bare Cu(111) facet, reaction MoCl5 → MoCl4* + Cl* (dissociative adsorption), 0.88 nm² cell; r2SCAN+rVV10; d(Mo–Cl) at the TS (bond cleaved) 3.43 Å; lower bound on ν‡ (imaginary mode, absolute value) 36 cm-1
bare Co(0001) facet, reaction MoCl5 → MoCl4* + Cl* (dissociative adsorption), 0.84 nm² cell; r2SCAN+rVV10 (remark: the saddle covers only a later part of the step; the saddle may be that of another motion); d(Mo–Cl) at the TS (bond cleaved) 2.85 Å; lower bound on ν‡ (imaginary mode, absolute value) 134 cm-1